Within DFT-r2SCAN, YAgSnS3 (space group C2/m) is found to have a volume of 23 Å³/atom. Mg2NiNb2O8 (space group C2/c) was studied in DFT-HSE06, where its maximum absolute site-projected moment within Ni spheres equals 1.72 μ_B. Within DFT-r2SCAN, Pd5PtSn4 (space group Immm) is found to have an E_f of -0.4 eV atom⁻¹. Y8As3TeSe4 (space group R-3m) was studied in r²SCAN+rVV10, where its reflectance at 450 nm equals 22 %, its reflectance at 550 nm equals 15 %, its reflectance at 633 nm equals 11 % and its reflectance at 650 nm equals 16 %. Cu5Si2S7 (space group C2) was studied in DFT-r2SCAN, where its Cu 3d PDOS at E_F (states/eV/Cu atom) equals 0.71, its Si 3p PDOS at E_F (states/eV/Si atom) equals 0.049 and its S 3p PDOS at E_F (states/eV/S atom) equals 0.49. alpha-BaZn2P2 was studied in DFT-r2SCAN, where its ⟨V_Bader⟩(Ba) equals 25.2 Å^3, its ⟨V_Bader⟩(Zn) equals 14.3 Å^3 and its ⟨V_Bader⟩(P) equals 26.0 Å^3. Within DFT-r2SCAN, FeNiRhGa (space group F-43m) is found to have an E_f of -0.3 eV atom⁻¹. Within DFT-r2SCAN, LaCH (space group C2/m) is found to have a number of electrons in occupied 5d states per La atom of 1.8, a band center ε_5d − E_F of occupied La states of -3.13 eV, a number of electrons in occupied 4f states per La atom of 0.2, a band center ε_4f − E_F of occupied La states of -2.75 eV, a number of electrons in occupied 2p states per C atom of 3.0 and a band center ε_2p − E_F of occupied C states of -4.39 eV.